CsAu2In2 (C2/m) by r²SCAN (remark: with spin-orbit coupling) => energy relative to competing phases 41 meV atom⁻¹
Sr2BeSi2O7 (P-421m), (101) surface plane by r²SCAN => surface energy γ 1.06 J/m²
wurtzite AlN (P63mc) by r2SCANh => theoretical minimum direct band gap 5.67 eV, ρ 3.29 g/cm^3, energy relative to competing phases -1648 meV atom⁻¹; vs observed: band gap = 6.2 eV (wurtzite, 298 K), density = 3.3 g/cm³ (ceramic, AlN > 97%)
Th2(CN2)N2 (P-3m1), temperature: 300 by r²SCAN => r2SCAN Boltzmann-transport lattice thermal conductivity κl along the best-conducting direction at room temperature 10.85 W/(m K), isotopically pure average lattice thermal conductivity at room temperature (r2SCAN, BTE) 8.52 W/(m K), proportion of heat-carrying phonon scattering due to four-phonon interactions in an r2SCAN BTE calculation at room temperature 19.3 %, phonon mean free path at which the normalized cumulative κL reaches 0.5 (BTE with r2SCAN, T = 300 K) 30.6 nm, κ_lat along the a axis at room temperature from the phonon Boltzmann equation in r2SCAN 10.85 W/(m K), κL along b at room temperature (r2SCAN, phonon BTE) 10.85 W/(m K)
Al4CO4 (Cmc21), temperature: 300 by HSE06 => lattice thermal conductivity along the c axis at room temperature (BTE, HSE06) 47.16 W/(m K)
Cd3BeS4 (I-42m) by G0W0 with spin-orbit coupling => theoretical E_gap 3.03 eV
Ca3Au (Pnma) by r²SCAN => modulus of rigidity 11 GPa, modulus of elasticity in tension 28 GPa
Ga2SnTe (I-42d) by strained cells' levels (r2SCAN, without spin-orbit coupling) => hole deformation potential 1.8 eV
ThRu2Si2 (I4/mmm) by r2SCAN, for the best-conducting or the mean polarisation (remark: above a zero of ε1 at 1.80 eV that is too damped to count) => lowest plasmon energy for the most conductive or the average polarisation 16.69 eV
Li2MgTiO4 (C2) by HSE06 => theoretical E_gap 3.78 eV
Hf2GeN (P63/mmc) by r²SCAN => mean atomic volume 15.2 Å3/atom
Zr5AlSn2 (I4/mcm), (001) surface plane by PBEsol => surface energy γ 1.75 J/m²